First-principles data

crystal & space group & system & method & work function Φ [eV] \\
\hline
LiLa3SnTe3 & Pm-3m & (110) surface & r²SCAN+rVV10 & 3.1 \\
Hf2KS4(001) slab & P21/m & - & r2SCAN & 0.7 \\
BaPt & P63/mmc & (10-12) surface & r²SCAN+rVV10 & 2.5 \\
ScZr2N3 & Pnma & (010) surface & r2SCAN & 2.0 \\
HgIrZr(100) slab & Cmcm & - & LDA & 4.6 \\
AlCoGa2(111) slab & Cmcm & - & r2SCAN & 4.3 \\
B4Hf2N4Zr5(0001) slab & R3m & - & r2SCAN & 4.6 \\
EuNi2As2 & P4/nmm & (102) surface & r2SCAN & 3.9 \\
B2SW5(111) slab & I4/mcm & - & r2SCAN & 4.3 \\
NiSn2(211) slab & Fm-3m & nonmagnetic calculation & r2SCAN & 4.5 \\
GaNi20V6Zn(001) slab & P21/m & - & r2SCAN & 4.8 \\
MgRh3Ge2 & Pnma & (212) surface & r2SCAN & 4.5 \\
D022 titanium trialuminide(112) slab & - & - & r2SCAN & 4.2 \\
AcGeSn(001) slab & Imma & - & r2SCAN & 4.3 \\
niobium trisulfide-HP(10-1) slab & P21/m & - & r²SCAN+rVV10 & 5.1 \\
Mg3Sc2Si3(10-13) slab & P63/mcm & - & r2SCAN & 3.7 \\
NbPb2Se2(0001) slab & R3m & - & r²SCAN+rVV10 & 3.0 \\
IrPd3Y3(3-2-12) slab & R-3 & - & r2SCAN & 3.5 \\
Mo3N5 & Cmcm & (023) surface & r²SCAN+rVV10 & 4.9 \\
Ce4N7Ni3(017) slab & Immm & nonmagnetic calculation & r²SCAN+rVV10 & 4.0 \\
Cu2Ru4Ta3(001) slab & I4/mmm & - & r2SCAN & 4.5 \\
Pt2Zn(101) slab & Pmma & - & PBEsol & 5.2 \\
BeHfPt5(113) slab & P4/mmm & - & r2SCAN & 5.1 \\
MoSi2-type Ni2Ta(001) slab & - & nonmagnetic calculation & PBEsol & 5.1 \\
Ru2Sc2Tm3(111) slab & C2/c & - & r2SCAN & 2.8 \\
C49 titanium digermanide(111) slab & - & - & PBEsol & 4.5 \\
PdPbSn & Cmce & (401) surface & r2SCAN & 4.2 \\
BaLa4NiS4 & Cmcm & (010) surface, no spin & r2SCAN & 1.0 \\
C2NbV3(110) slab & Imma & - & r2SCAN & 4.5 \\
GeSiZr(041) slab & Cmcm & - & r2SCAN & 4.6 \\
Se4TaW(0001) slab & P-3m1 & - & rVV10 & 4.7 \\
LiMnSe2(103) slab & I-42d & - & r2SCAN & 5.2 \\